Relaxed structures from a DFT study of these cases:
- an O vacancy with added N near the interface of amorphous HfO2 on amorphous SiO2
- an O vacancy near the interface of amorphous HfO2 on amorphous SiO2

They can include metastable forms and reference structures, such as a clean host or a free molecule. Learned potentials proposed many of the starting structures, and made any amorphous part.

A periodic cell (Hf40NO149Si35, charge -1), relaxed in HSE06:
225
Lattice="11 0 0 0 11 0 0 0 24.3671" pbc="T T T"
O 7.026 3.709 0.054
Si 7.977 2.391 0.184
Hf 8.044 7.374 0.155
Hf 3.326 10.784 0.21
O 1.214 3.271 0.546
O 0.782 8.765 0.526
O 7.004 1.283 0.915
Hf 4.332 7.621 0.903
O 9.297 2.828 1.055
Hf 10.595 4.631 1.145
O 1.647 0.276 1.237
O 6.248 8.022 1.219
O 9.028 8.729 1.403
Hf 10.823 10.421 1.372
O 8.727 5.842 1.472
Hf 7.272 10.106 1.502
O 9.011 0.175 1.938
O 3.971 0.92 1.857
O 3.463 9.3 1.855
Hf 2.208 2.1 2.073
O 0.669 5.863 2.275
O 4.161 3.397 2.527
O 3.45 6.716 2.467
Hf 5.646 1.968 2.693
O 0.164 1.388 2.854
O 7.373 3.03 2.948
O 5.82 10.818 2.896
O 0.214 9.12 2.965
Hf 9.252 1.901 3.099
O 9.819 4.149 3.189
Hf 7.902 4.977 3.2
Hf 1.634 7.62 3.227
O 7.578 9.198 3.325
O 1.504 3.451 3.409
Hf 9.344 8.293 3.419
Hf 3.72 10.469 3.491
O 5.984 5.528 3.612
Hf 4.019 5.098 3.685
O 2.53 1.013 3.904
O 8.215 0.635 4.334
Hf 0.396 4.976 4.329
O 8.339 6.683 4.303
O 10.935 7.087 4.394
O 2.751 8.768 4.449
O 5.357 1.693 4.623
O 2.206 5.975 4.581
Hf 6.647 10.155 4.877
Hf 1.129 1.984 5.009
O 10.036 2.408 5.123
O 4.646 10.199 5.219
O 3.9 3.892 5.327
O 9.381 9.06 5.303
O 7.653 4.444 5.399
O 6.122 8.193 5.41
O 4.496 6.291 5.575
O 0.286 0.194 5.652
Hf 6.564 6.267 5.66
O 1.301 3.893 5.825
O 10.197 5.307 6.009
Hf 9.142 0.339 6.11
Hf 4.126 8.384 6.136
Hf 9.864 7.311 6.225
Hf 4.478 2.206 6.354
Hf 9.088 3.637 6.539
O 2.439 1.65 6.614
Hf 2.774 5.154 6.595
N 7.322 10.624 6.703
O 8.063 6.796 7.044
O 0.49 8.055 7.138
O 8.437 1.876 7.186
Hf 0.845 10.109 7.174
O 2.784 9.694 7.353
O 3.171 7.019 7.457
O 4.849 0.579 7.561
O 5.93 2.883 7.605
O 9.875 10.295 7.766
O 3.439 3.687 7.945
O 5.082 8.74 7.895
O 0.049 3.051 8.021
O 1.265 5.527 8.029
O 5.838 5.774 8.096
Hf 6.805 0.89 8.169
O 8.847 4.29 8.442
Hf 1.851 2.243 8.507
O 0.934 0.446 8.674
Hf 1.685 7.432 8.791
Hf 7.799 6.029 8.933
Hf 4.021 10.345 8.954
Hf 5.138 3.993 9.249
Hf 10.837 4.636 9.226
O 9.796 6.507 9.268
Hf 4.914 7.368 9.333
O 3.33 1.277 9.541
O 8.44 1.061 9.649
O 0.439 8.93 9.634
O 6.075 10.431 9.605
O 3.2 8.485 9.675
Hf 10.137 10.77 9.725
O 6.942 7.586 9.821
O 3.818 5.784 9.941
O 5.953 2.22 10.12
O 6.92 4.599 10.162
O 1.403 3.555 10.287
O 1.083 6.274 10.495
Hf 7.976 2.849 10.559
O 9.074 9.26 10.664
O 9.84 3.676 10.866
Hf 10.417 7.661 10.905
O 3.991 3.643 11.027
Hf 7.062 9.351 10.975
O 10.867 0.911 11.118
O 5.134 8.332 11.308
O 3.902 10.588 11.287
Hf 4.223 1.673 11.401
Hf 2.607 5.074 11.439
Hf 0.284 2.623 11.874
O 8.984 6.624 11.924
Si 4.188 9.305 12.214
O 7.322 10.855 12.192
O 2.379 1.889 12.356
O 7.873 2.394 12.43
O 0.363 7.879 12.598
O 5.443 1.559 12.941
O 1.018 4.359 12.977
O 3.487 5.907 13.018
O 7.266 8.197 12.989
O 2.923 8.706 13.023
Si 7.002 1.17 13.055
Si 8.399 7.048 13.335
O 5.204 9.727 13.441
Si 1.831 1.429 13.836
O 0.317 1.943 13.774
O 1.901 10.853 13.999
Si 0.056 7.598 14.14
O 7.708 5.856 14.173
Si 6.173 8.663 14.151
O 9.641 4.157 14.295
O 9.454 7.791 14.324
Si 0.239 4.559 14.426
Si 4.327 6.045 14.376
O 5.371 7.304 14.431
Si 2.28 9.358 14.371
O 7.461 0.91 14.586
O 5.066 4.615 14.614
O 0.418 6.137 14.681
O 2.786 2.125 14.918
O 0.97 8.636 14.961
Si 8.399 4.766 15.155
O 7.061 9.375 15.304
O 3.366 9.35 15.565
Si 7.675 10.841 15.748
O 7.219 3.813 15.76
O 0.707 3.887 15.821
O 3.486 6.298 15.759
Si 5.603 3.909 15.971
O 4.943 2.457 16.279
O 9.22 10.897 16.264
Si 3.396 2.004 16.4
O 9.106 5.48 16.417
O 0.314 1.444 16.852
O 3.117 0.535 16.978
O 6.844 0.268 17.058
Si 0.9 2.956 17.116
Si 3.36 9.958 17.052
O 5.069 4.814 17.226
Si 4.224 6.207 17.203
O 2.5 2.941 17.374
O 5.362 7.329 17.447
Si 10.02 0.662 17.454
O 4.784 9.807 17.713
Si 8.953 5.728 17.991
O 2.367 9.102 17.991
O 9.16 1.813 18.235
Si 6.173 10.37 18.194
O 7.659 6.572 18.29
O 3.124 6.511 18.35
O 0.171 3.467 18.477
O 10.23 6.544 18.52
Si 6.457 7.529 18.615
O 7.022 9.045 18.569
O 10.402 10.594 18.61
O 8.73 4.337 18.766
Si 9.698 3.101 19.068
Si 2.611 7.897 19.052
O 5.97 0.274 19.493
O 1.233 7.596 19.765
Si 10.691 7.234 19.897
O 5.895 7.131 20.079
Si 9.904 10.214 20.107
O 3.652 8.401 20.2
O 9.891 8.607 20.222
O 8.422 10.771 20.406
Si 7.02 0.514 20.677
O 9.668 2.867 20.68
O 7.204 2.099 20.793
O 10.48 6.18 21.109
Si 4.718 7.57 21.097
O 10.902 10.908 21.176
Si 8.349 2.862 21.632
O 3.924 6.295 21.688
O 7.804 4.334 21.987
O 6.343 10.96 22.017
O 5.407 8.502 22.245
Si 0.439 0.353 22.628
O 1.001 1.889 22.57
O 5.204 4.253 22.642
O 1.027 7.535 22.611
Si 10.665 6.602 22.668
O 2.601 4.128 22.766
Si 3.877 5.161 22.863
O 1.74 10.304 22.924
O 8.523 2.061 23.041
Si 6.144 9.731 23.011
Si 6.689 4.651 23.133
O 9.418 7.463 23.143
Si 1.982 2.812 23.496
O 6.785 6.178 23.546
Si 1.589 8.71 23.532
O 10.787 5.358 23.697
O 10.462 0.065 23.844
O 3.18 8.634 23.844
O 7.508 9.346 23.784
O 3.116 1.8 24.05
O 3.936 5.943 24.262
O 5.269 10.272 24.271

A periodic cell (Hf40O150Si35), relaxed in r2SCAN:
225
Lattice="11 0 0 0 11 0 0 0 24.3671" pbc="T T T"
Si 8.338 2.432 0.063
O 7.472 3.861 0.155
O 7.342 1.206 0.299
Hf 3.44 10.618 0.421
O 1.348 3.273 0.462
O 0.848 8.679 0.899
Hf 4.493 7.358 1.104
O 6.284 8.397 1.137
O 9.545 2.644 1.152
Hf 7.337 10.373 1.157
Hf 10.781 4.386 1.268
O 8.935 8.944 1.317
O 8.425 6.362 1.559
Hf 10.742 10.381 1.552
O 1.681 0.168 1.696
Hf 2.369 2.205 2.035
O 3.792 9.312 2.01
O 8.951 0.257 2.093
O 4.064 0.82 2.078
O 5.554 5.795 2.053
O 0.271 6.004 2.33
O 3.16 6.744 2.531
O 3.979 3.362 2.584
Hf 7.296 4.96 2.712
O 7.233 2.84 2.798
O 6.317 10.948 2.832
O 0.862 3.351 2.943
O 9.394 4.277 3.042
Hf 5.471 1.948 3.066
Hf 9.081 7.639 3.051
Hf 9.142 2.06 3.236
Hf 1.392 7.387 3.349
O 10.796 9.043 3.251
O 10.842 0.794 3.507
Hf 3.091 10.38 3.522
Hf 4.223 5.181 3.571
O 2.5 1.318 3.98
O 8.172 9.149 4.003
O 7.745 6.433 4.052
Hf 10.973 4.764 4.441
O 10.426 6.889 4.508
O 2.373 8.771 4.507
O 8.285 0.63 4.638
O 1.829 5.919 4.646
Hf 6.581 10.325 4.731
Hf 9.837 10.332 4.67
O 5.545 1.516 4.926
O 4.487 10.197 4.863
O 10.011 2.758 5.024
Hf 0.982 1.842 5.165
O 4.486 6.472 5.192
O 4.012 3.911 5.294
O 6.09 8.428 5.472
O 1.319 3.757 5.635
Hf 6.532 6.118 5.678
O 0.203 0.188 6.006
O 7.439 4.361 5.979
Hf 4.107 8.441 6.03
O 10.081 5.076 6.247
O 9.882 9.066 6.208
Hf 4.397 2.252 6.519
Hf 2.708 5.087 6.45
Hf 10.008 7.064 6.57
O 2.395 1.624 6.723
Hf 8.891 3.269 6.769
O 8.019 6.904 6.931
O 7.996 1.588 7.119
O 0.795 7.775 7.126
O 3.317 6.925 7.341
O 5.059 0.479 7.441
O 2.538 9.814 7.352
Hf 0.472 9.815 7.542
O 5.805 2.945 7.761
O 5.01 8.838 7.824
O 10.882 2.957 7.948
O 3.401 3.717 7.88
O 1.302 5.339 7.95
O 5.795 5.855 7.962
O 9.344 10.382 8.351
Hf 6.707 1.137 8.548
Hf 1.627 2.044 8.574
O 8.713 4.218 8.661
Hf 7.758 6.079 8.764
Hf 1.861 7.197 8.778
Hf 3.884 10.334 8.849
O 7.941 10.261 8.778
O 0.568 0.401 8.887
O 9.832 6.543 8.902
Hf 5.001 4.11 9.243
Hf 10.806 4.583 9.157
Hf 4.926 7.406 9.232
O 3.343 1.273 9.423
O 0.556 8.707 9.413
O 6.985 7.683 9.639
O 3.228 8.488 9.607
O 8.453 1.702 9.751
O 3.684 5.869 9.847
O 5.823 10.603 9.805
Hf 9.61 0.118 10.205
O 5.964 2.386 10.158
O 1.346 3.413 10.217
O 6.702 4.919 10.191
O 1.012 6.086 10.4
Hf 7.959 3.366 10.698
Hf 10.506 7.645 10.769
O 9.194 9.172 10.829
Hf 7.094 9.35 10.808
O 3.937 3.643 10.986
O 9.922 3.847 10.969
O 5.16 8.33 11.193
Hf 4.254 1.606 11.324
O 3.718 10.573 11.309
O 10.87 0.893 11.432
Hf 2.577 5.045 11.437
O 9.078 6.485 11.701
O 7.805 0.058 11.765
Hf 0.306 2.672 11.953
Si 4.262 9.32 12.15
O 2.465 1.94 12.342
O 0.583 7.807 12.408
O 7.897 2.603 12.499
O 5.615 1.361 12.722
O 7.386 8.156 12.749
Si 7.221 1.169 12.836
O 3.542 5.934 12.911
O 1.128 4.404 12.958
Si 8.533 7.015 13.104
O 3.148 8.697 13.145
O 5.483 9.756 13.202
Si 1.989 1.496 13.854
O 0.469 2.001 13.858
O 7.813 5.89 14.018
Si 0.225 7.641 13.965
O 9.605 7.805 14.035
Si 6.344 8.612 13.962
O 2.178 10.929 14.059
O 9.752 4.227 14.243
O 7.712 0.709 14.312
Si 4.387 6.086 14.267
O 5.472 7.312 14.272
Si 0.346 4.636 14.41
Si 2.467 9.411 14.441
O 5.108 4.649 14.545
O 0.558 6.214 14.626
O 1.062 8.72 14.825
O 2.945 2.268 14.893
Si 8.484 4.849 15.071
O 7.276 9.224 15.129
O 3.542 6.408 15.633
Si 7.76 10.738 15.578
O 7.294 3.912 15.692
O 3.496 9.357 15.699
O 0.803 3.945 15.786
Si 5.677 4.026 15.937
O 9.177 5.613 16.323
O 9.2 10.849 16.344
Si 3.471 2.102 16.407
O 5.014 2.599 16.358
O 6.633 0.176 16.639
O 0.317 1.465 16.85
O 3.161 0.606 16.903
Si 0.918 2.989 17.072
O 5.183 5.029 17.134
Si 4.248 6.368 17.098
Si 3.419 10.047 17.169
O 2.51 2.976 17.388
O 5.29 7.582 17.396
Si 10.036 0.667 17.481
Si 8.894 5.807 17.897
O 7.616 6.72 18.073
O 2.378 9.175 18.054
O 4.728 10.075 18.084
Si 6.244 10.559 18.065
O 9.124 1.832 18.177
O 3.103 6.563 18.228
O 0.097 3.581 18.339
Si 6.464 7.709 18.513
O 7.073 9.217 18.469
O 8.577 4.368 18.563
O 10.146 6.491 18.628
O 10.46 10.669 18.701
Si 9.624 3.197 18.9
Si 2.586 7.891 19.037
O 6.491 0.712 19.141
O 1.206 7.561 19.741
Si 10.674 7.198 19.971
O 5.972 7.271 19.996
O 3.603 8.266 20.245
O 9.878 8.588 20.247
Si 9.992 10.199 20.191
O 9.681 3.046 20.512
Si 7.151 0.6 20.593
O 8.575 10.856 20.57
O 7.285 2.105 21.12
Si 4.759 7.482 21.057
O 10.566 6.179 21.234
O 0.037 10.718 21.33
O 6.127 10.772 21.514
Si 8.508 3.028 21.61
O 4.175 6.074 21.613
O 7.85 4.461 21.979
O 5.312 8.415 22.276
O 1.179 1.713 22.602
O 2.799 3.933 22.693
Si 0.539 0.216 22.773
Si 10.715 6.524 22.821
Si 6.033 9.783 22.763
O 5.352 4.122 22.932
Si 4.006 5.053 22.884
O 1.115 7.403 22.92
O 9.084 2.403 22.989
Si 6.831 4.686 23.227
O 9.514 7.497 23.213
O 1.782 10.16 23.236
Si 2.126 2.696 23.483
O 7.468 9.491 23.471
O 6.738 6.236 23.575
O 10.713 5.257 23.837
Si 1.657 8.562 23.871
O 10.543 0.062 24.025
O 5.229 10.524 23.975
O 3.836 5.913 24.218
O 3.247 8.522 24.152
O 3.121 1.702 24.321
Hf 7.937 7.604 24.341
